An In atom (bonded to 6 O; 2.71 Å from the defect) at two interstitial H from a split H2 (charge 0; as one H on metal and a hydroxyl; the metals nearest to either H are Zn at 1.6 Å, Zn at 2.4 Å, In at 2.5 Å, Zn at 2.6 Å and In at 2.7 Å) in amorphous In-Zn-O with In:Zn = 2:1 was studied in LAK on r²SCAN geometries (remark: such values missed their lab check, which had only other elements; a learned potential made the glass), where its quadrupole coupling C_Q of ¹¹⁵In equals -203 MHz.